First-principles data

tetragonal Mg3Sc4Ti (space group P4/mmm)
functional: GGA-PBEsol
density of states N(E) averaged over approximately EF ± 0.2 eV: 1.153 states/eV per atom
isotropic shear modulus μ (Hill approximation): 32.47 GPa
VRH Young's modulus: 81.45 GPa
elastic stiffness constant C11: 103.8 GPa
elastic stiffness constant C12: 16.33 GPa
elastic stiffness constant C13: 45.60 GPa

tetragonal AgCoP (space group P4/nmm)
functional: HSE
density of states N(E) averaged over approximately EF ± 0.2 eV: 0.310 states/eV per atom
spin polarization around the Fermi energy: 59.30 %
largest local magnetic moment (spin contribution): 0.800 Bohr magnetons

orthorhombic W2Nb (space group Cmmm)
functional: r²SCAN
density of states N(E) averaged over approximately EF ± 0.2 eV: 0.418 states/eV per atom

rhombohedral Si5C3 (space group R3m), uniaxial strain ε = +2% along [0001]
functional: LDA
density of states N(E) averaged over approximately EF ± 0.2 eV: 0.177 states/eV per atom